DFT results

CaFe4Sb12 in Im-3, antimony-site lead (Pb_Sb), substitution level 1/24 by DFT (r2SCAN) -> DOS near EF (about ±0.4 eV) 0.445 states/eV per atom, DOS spin polarization near EF -76.53 %, total spin magnetic moment of the cell 4.975 Bohr magnetons, largest local magnetic moment (spin contribution) 1.171 Bohr magnetons
SrAg3Ga2 in P6/mmm, Pb substituting for Ga, 1 in 12 by SG4 -> DOS near EF (about ±0.4 eV) 0.453 states/eV per atom
Mg5Ag6Al in C2/m, neutral aluminum antisite on the silver site (Al_Ag) (next to 6 Ag, 1 Al and 7 Mg), 24-atom supercell by WC -> DOS near EF (about ±0.4 eV) 0.280 states/eV per atom
Co2HfSi2 in I4/mmm, cobalt-site iron (Fe_Co), substitution level 1/10 by DFT (r2SCAN) -> DOS near EF (about ±0.4 eV) 0.463 states/eV per atom
CaCo3B2 in P6/mmm by TM -> DOS near EF (about ±0.4 eV) 0.428 states/eV per atom
La3Al2Ga2 in Immm by SG4 -> DOS near EF (about ±0.4 eV) 0.963 states/eV per atom, mixing enthalpy with respect to Immm La3Ga4 and Immm La3Al4 0.382 meV/atom
La9In3N2 in P-3m1, nitrogen-site carbon (C_N), substitution level 1/4 by DFT (PBEsol) -> DOS near EF (about ±0.4 eV) 0.882 states/eV per atom
Ti3Hf2C2N3 in Imm2, neutral C vacancy (next to 2 Hf and 4 Ti), 50-atom cell by hybrid DFT (HSE06) -> DOS near EF (about ±0.4 eV) 0.268 states/eV per atom